DFT results

Si on Al's site near the interface of amorphous Al2O3 on amorphous SiO2 (1.7 Å into the amorphous Al2O3 from interface 2, at a site bonded to 4 O) was studied in HSE06 (remark: one site in one model; shallow levels aren't counted; includes a wider rearrangement of the stack), where its stable charge with the Fermi level at the VBM of amorphous Al2O3 equals 1 e and its stable charge with the Fermi level at the CBM of amorphous Al2O3 equals -1 e.